{"formula": "Cu3W2MoTi3Hf3", "sg": "Imm2", "xc": "AM05", "density of states N(E) averaged over approximately E_F ± 0.4 eV [states/eV per atom]": 0.753}
{"formula": "rhodium copper silicide (Rh2CuSi)", "sg": "Immm", "xc": "r2SCAN+SOC", "density of states N(E) averaged over approximately E_F ± 0.4 eV [states/eV per atom]": 0.427}
{"formula": "FePd3", "sg": "R-3m", "xc": "PBEsol", "density of states N(E) averaged over approximately E_F ± 0.4 eV [states/eV per atom]": 1.029, "spin polarisation near the Fermi level [%]": -52.38, "largest atomic spin magnetic moment [μB]": 3.305, "experiment": "FePd3 (AuCu3 type, Pm-3m): ordered moment 2.73 μB (for Fe, literature value, atomic order possibly incomplete)"}
{"formula": "intermetallic LuTi2Ga4", "sg": "I4/mmm", "xc": "PBEsol", "density of states N(E) averaged over approximately E_F ± 0.4 eV [states/eV per atom]": 0.774}
{"formula": "barium copper silver oxide (Ba3CuAg2O6)", "sg": "C2/m", "xc": "PBEsol", "density of states N(E) averaged over approximately E_F ± 0.4 eV [states/eV per atom]": 0.292, "modulus of rigidity (Hill average) [GPa]": 52.05, "modulus of elasticity (Hill average) [GPa]": 133.2, "largest normal-mode wavenumber at the simulation cell's Brillouin-zone center [1/cm]": 478.9, "E_mix (ref. BaCuO2 and BaAgO2, both P4/mmm) [meV per atom]": -6.639, "Poisson's ratio from the Hill-averaged bulk and shear moduli": 0.280}
{"formula": "Ta6Cr2FeCo3", "sg": "Immm", "xc": "HSE06", "density of states N(E) averaged over approximately E_F ± 0.4 eV [states/eV per atom]": 0.460, "spin polarisation near the Fermi level [%]": 55.06, "largest atomic spin magnetic moment [μB]": 2.152}
{"formula": "hafnium tantalum carbide (HfTa5C6)", "sg": "P-3m1", "xc": "vdW-DF-cx", "density of states N(E) averaged over approximately E_F ± 0.4 eV [states/eV per atom]": 0.297}
{"formula": "TiW2MoSi8", "sg": "Cmmm", "xc": "HISS", "density of states N(E) averaged over approximately E_F ± 0.4 eV [states/eV per atom]": 0.174}
{"formula": "intermetallic NiMn", "sg": "Pmmn", "xc": "PBEsol", "density of states N(E) averaged over approximately E_F ± 0.4 eV [states/eV per atom]": 1.461, "largest normal-mode wavenumber at the simulation cell's Brillouin-zone center [1/cm]": 317.9}
{"formula": "yttrium scandium indium phosphide (YSc2InP)", "sg": "P4/mmm", "xc": "LDA", "density of states N(E) averaged over approximately E_F ± 0.4 eV [states/eV per atom]": 0.472}
{"formula": "intermetallic Ti2AgAu5", "sg": "Cmmm", "xc": "PBEsol", "density of states N(E) averaged over approximately E_F ± 0.4 eV [states/eV per atom]": 0.699, "modulus of rigidity (Hill average) [GPa]": 43.05, "modulus of elasticity (Hill average) [GPa]": 119.0, "largest normal-mode wavenumber at the simulation cell's Brillouin-zone center [1/cm]": 201.5, "Poisson's ratio from the Hill-averaged bulk and shear moduli": 0.382, "v_L (polycrystal) [km/s]": 3.887}
{"formula": "iron nickel silicide (Fe2NiSi)", "sg": "Imm2", "xc": "r2SCAN", "density of states N(E) averaged over approximately E_F ± 0.4 eV [states/eV per atom]": 0.451, "spin polarisation near the Fermi level [%]": -22.17, "largest normal-mode wavenumber at the simulation cell's Brillouin-zone center [1/cm]": 337.9, "largest atomic spin magnetic moment [μB]": 2.923}
{"formula": "intermetallic VNi2", "sg": "I4/mmm", "xc": "HSE06", "density of states N(E) averaged over approximately E_F ± 0.4 eV [states/eV per atom]": 0.376, "largest normal-mode wavenumber at the simulation cell's Brillouin-zone center [1/cm]": 294.7}
{"formula": "titanium aluminum carbide (Ti2AlC)", "sg": "R3m", "xc": "HSE06", "density of states N(E) averaged over approximately E_F ± 0.4 eV [states/eV per atom]": 0.280, "largest normal-mode wavenumber at the simulation cell's Brillouin-zone center [1/cm]": 703.1}
{"formula": "iron cobalt germanide (Fe2CoGe)", "sg": "C2/m", "xc": "HSE06", "density of states N(E) averaged over approximately E_F ± 0.4 eV [states/eV per atom]": 0.286, "spin polarisation near the Fermi level [%]": -11.20, "largest atomic spin magnetic moment [μB]": 3.191}
{"formula": "intermetallic ZrTi2Pd3Zn6", "sg": "Imm2", "xc": "r2SCAN+rVV10", "density of states N(E) averaged over approximately E_F ± 0.4 eV [states/eV per atom]": 0.438}
{"formula": "Rh5Co", "sg": "P4/mmm", "xc": "optB86b-vdW", "density of states N(E) averaged over approximately E_F ± 0.4 eV [states/eV per atom]": 1.407, "largest atomic spin magnetic moment [μB]": 1.444}
{"formula": "SrYAlGa3", "sg": "R3m", "xc": "r2SCAN+D3(BJ)", "density of states N(E) averaged over approximately E_F ± 0.4 eV [states/eV per atom]": 0.447, "E_mix (ref. SrYAl4 and SrYGa4, both F-43m) [meV per atom]": -11.44}
{"formula": "La6AlInC2", "sg": "Fm-3m", "xc": "N12-SX", "density of states N(E) averaged over approximately E_F ± 0.4 eV [states/eV per atom]": 0.476}
{"formula": "ordered HfTe2.5Se0.5", "sg": "Pm", "xc": "HSE06+D3(BJ)", "density of states N(E) averaged over approximately E_F ± 0.4 eV [states/eV per atom]": 0.222, "E_mix (ref. HfSe3 and HfTe3, both P21/m) [meV per atom]": 6.910}
{"formula": "ZrFe4Co", "sg": "R3m", "xc": "PBEsol", "density of states N(E) averaged over approximately E_F ± 0.4 eV [states/eV per atom]": 1.054, "spin polarisation near the Fermi level [%]": -42.70, "modulus of rigidity (Hill average) [GPa]": 79.06, "modulus of elasticity (Hill average) [GPa]": 206.3, "largest normal-mode wavenumber at the simulation cell's Brillouin-zone center [1/cm]": 399.1, "largest atomic spin magnetic moment [μB]": 2.837}
{"formula": "titanium gallium nitride (Ti3GaN)", "sg": "P4/mbm", "xc": "LDA", "density of states N(E) averaged over approximately E_F ± 0.4 eV [states/eV per atom]": 0.840}
{"formula": "YLa3Sb2Se2", "sg": "Pm", "xc": "PBEsol", "density of states N(E) averaged over approximately E_F ± 0.4 eV [states/eV per atom]": 0.438, "modulus of rigidity (Hill average) [GPa]": 36.07, "modulus of elasticity (Hill average) [GPa]": 91.87, "largest normal-mode wavenumber at the simulation cell's Brillouin-zone center [1/cm]": 173.9, "E_mix (ref. La2SbSe and Y2SbSe, both R-3m) [meV per atom]": 8.197, "Poisson's ratio from the Hill-averaged bulk and shear moduli": 0.273}
{"formula": "Ni6In5Sn", "sg": "R32", "case": "+2.25% shear strain between [0001] and [1-100]", "xc": "LDA", "density of states N(E) averaged over approximately E_F ± 0.4 eV [states/eV per atom]": 0.549}